Computed values

[rMS-RPBEl] HfTeH2 in R3m, Sb substituting for Te, 1 in 16 (remark: doubtful: it includes the strain energy of another functional's geometry): substitution energy E_sub = 1.20 eV
[HSE06] ilmenite zinc metastannate, selenium atom occupying a tin lattice site, 1/8 substitution: substitution energy E_sub = 4.51 eV
[r2SCAN] Fe2B in I4/mcm, Pt substituting for Fe, 1 in 16 (remark: doubtful: it includes the strain energy of another functional's geometry): substitution energy E_sub = 0.24 eV
[LDA] spinel zinc gallate, scandium atom occupying a gallium lattice site, 1/8 substitution (remark: doubtful: it includes the strain energy of another functional's geometry): substitution energy E_sub = -3.56 eV
[SevenNet-l3i5 (machine-learned potential)] Al₄Cu₅ in #139, nickel atom occupying a copper lattice site (next to 4 Al and 8 Cu), 1/15 substitution: substitution energy E_sub = -0.54 eV
[r2SCAN+rVV10] CrMo₂WN₄ in #187, phosphorus atom occupying a nitrogen lattice site (next to 3 Mo and 3 W), 1/16 substitution: substitution energy E_sub = 2.69 eV
[r2SCAN+D4] BaGa4O7 in C2/c, F substituting for O (site 3 of 4), 1 in 14 (remark: doubtful: it includes the strain energy of another functional's geometry): substitution energy E_sub = 1.16 eV
[HSE06] skippenite (Bi₂Se₂Te), tantalum atom occupying a bismuth lattice site, 1/14 substitution (remark: doubtful: it includes the strain energy of another functional's geometry): substitution energy E_sub = 0.35 eV
[r2SCAN+rVV10] WNbSe₃Te in #156, bromine atom occupying a tellurium lattice site (site 2 of 2), 1/6 substitution: substitution energy E_sub = -0.08 eV
[PBEsol] In₄Ag₆Sr in #143, thallium atom occupying an indium lattice site (11-fold site), 1/12 substitution: substitution energy E_sub = 0.36 eV
[MACE-MPA-0 (machine-learned potential)] B2 RuV, sodium atom occupying a vanadium lattice site, 1/16 substitution: substitution energy E_sub = 1.51 eV
[PBEsol] CdSiN2 in Pna21, P substituting for N (site 2 of 2), 1 in 16: substitution energy E_sub = 2.17 eV